Calculations on the aqueous cleavage of the B-O bond of B(OH)2-OSi(OH)3 (a cluster model of borosilicate glass) by water (helped by H2PO4⁻) (plus 3 explicit H2O, etchant conc. 1 M, proceeding associatively) with B3LYP-D4/C-PCM (remark: this method missed its lab check) yield a Gibbs free energy rise ΔG (25 °C, between the two barrier-defining points of ωB97M-V) of 23.7 kJ mol⁻¹. With B3LYP-D4/C-PCM, we obtain for Si-O bond breaking by HCl(aq) in SiO2 modeled as a Si(OSiH3)(OH)2-OSiH3 cluster (associative reaction path, 1 M etchant as a preformed complex, 3 added explicit waters) (remark: this method missed its lab check) a Gibbs free energy rise ΔG (25 °C, between the two barrier-defining points of ωB97M-V) of 96.3 kJ mol⁻¹. Calculations on the bond-cleaving attack of water, assisted by H3PO4, on the Si–O bond of the SiON cluster model SiF3-OSi(NH2)3 in the aqueous phase (plus 3 explicit H2O, etchant conc. 1 M, proceeding associatively) with B3LYP-D4/C-PCM (remark: this method missed its lab check) yield a Gibbs free energy rise ΔG (25 °C, between the two barrier-defining points of ωB97M-V) of 29.3 kJ mol⁻¹. Calculations on the oxidation of the Ge–Si bond in Ge(OSiH3)2(SiH3)-SiH3 (a cluster model of SiGe beneath its native oxide) by HO2⁻ in aqueous solution (3 more waters included explicitly, 1 mol dm⁻³ etchant, oxidation proceeds stepwise) with B3LYP-D4/C-PCM (remark: this method missed its lab check; ωB97M-V's barriers for Ge and SiGe are far above those from measured etch rates) yield a Gibbs free energy rise ΔG (25 °C, between the two barrier-defining points of ωB97M-V) of 29.2 kJ mol⁻¹. With B3LYP-D4/C-PCM, we obtain for the aqueous cleavage of the Si-O bond of Si(OSiH3)2(CH3)-OSiH3 (a cluster model of a low-k organosilicate) by water (helped by F⁻) (plus 3 explicit H2O, etchant conc. 1 M, proceeding associatively) (remark: this method missed its lab check) a Gibbs free energy rise ΔG (25 °C, between the two barrier-defining points of ωB97M-V) of 115.6 kJ mol⁻¹. Calculations on wet-chemical Si-H bond oxidation by aqueous H2O2 in a Si(GeH3)(OH)2-H cluster representing SiGe (3 more waters included explicitly, 1 mol dm⁻³ etchant, oxidation proceeds stepwise) with B3LYP-D4/C-PCM (remark: this method missed its lab check) yield a Gibbs free energy rise ΔG (25 °C, between the two barrier-defining points of ωB97M-V) of 102.0 kJ mol⁻¹. With B3LYP-D4/C-PCM, we obtain for In–Sb bond scission in In(OH)2(H2O)-SbH2, a molecular model of InSb, via acidic hydrolysis with H3O⁺ in water (3 additional explicit water molecules, 1 M etchant, hydrolysis) (remark: this method missed its lab check; the metal has fewer neighbors than in many solids, so may react far more easily than its film; the metal may hold too few waters; ωB97M-V's barriers on metals are below measured ones) a Gibbs free energy rise ΔG (25 °C, between the two barrier-defining points of ωB97M-V) of 131.5 kJ mol⁻¹. With B3LYP-D4/C-PCM, we obtain for the Hf-O bond-breaking step in wet etching of HfO2 (modeled by the Hf(OH)3-OHf(OH)3 cluster) by liquid water (hydrolysis in pure H₂O, 3 explicit waters in addition to the reactants) (remark: this method missed its lab check; the metal has fewer neighbors than in many solids, so may react far more easily than its film; the metal may hold too few waters; ωB97M-V's barriers on metals are below measured ones; forms with a further bridge, which can be much lower, were left out) a Gibbs free energy rise ΔG (25 °C, between the two barrier-defining points of ωB97M-V) of 52.5 kJ mol⁻¹.